Compound, Space group, System, Theory, Result
ordered Cs₂SeTe₀.₅S₁.₅, "P1, no. 1", "P1 configuration, 25% heteroatomic pairs", PET-MAD-S 1.6 (machine-learned potential), atomic volume 38.4 Å3/atom
In2BiS4, Imma, +1.5% uniaxial strain along [010], r²SCAN, maximum distance from S to its first-shell neighbors 2.831 Å; average transverse strain -0.651 %
Sn₃Pb, "I-42d, no. 122", -, r²SCAN, cell parameter a 8.451 Å; c 6.488 Å; crystallographic density D_x 8.075 g cm⁻³; mean nearest-neighbor separation 3.048 Å
TaVO₄, "Pmc2₁, no. 26", -, LDA, mean density of states in a window of roughly ±0.4 eV centred on E_F 0.524 states/eV per atom; degree of spin polarisation around E_F 88.07 %; maximum local spin moment 1.697 Bohr magnetons